{"compound": "a-SiO2 (4.1 OH/nm²)", "system": "(2,4-dimethylpentadienyl)(ethylcyclopentadienyl)ruthenium adsorbed on a full inhibitor layer of acetic acid (bound by AcOH + OH* → C2H3O2* + H2O; 3.4 per nm²), 1.45 nm² slab cell, gas phase at 10 Pa", "method": "transition-state theory on rev-vdW-DF2//r2SCAN+rVV10", "remark": "not checked against measurements; crowded by its periodic images; one patch of a glass that a learned potential made; the slab has a lower form; with estimated vibrations", "log10 θ_eq of the intact molecule at 250 °C, neglecting reactions": -9.4}